Simulation summary

The reaction O-H* + Hf(OiPr)4 → O-Hf(OiPr)3* + iPrOH (Hf(OiPr)4 = tetraisopropoxohafnium) at a full inhibitor layer of (dimethylamino)trimethylsilane (bound by SiMe3(NMe2) + H* → SiC3H9* + C2H7N; 2.5 per nm²), less one molecule per cell, on amorphous HfO$_2$ film surface with an areal OH density of 6.7/nm² (cell footprint 1.19 nm², gas pressure set to 10 Pa) was studied in transition-state theory on rev-vdW-DF2//r2SCAN+rVV10 (remark: not checked against measurements; one patch of a glass that a learned potential made; with estimated vibrations), where its log₁₀ of the net reaction rate per surface site (s⁻¹) at 150 °C, side reactions ignored equals 1.8, its log₁₀ of the net reaction rate per surface site (s⁻¹) at 250 °C, side reactions ignored equals 0.1 and its log₁₀ of the net reaction rate per surface site (s⁻¹) at 350 °C, side reactions ignored equals -1.0.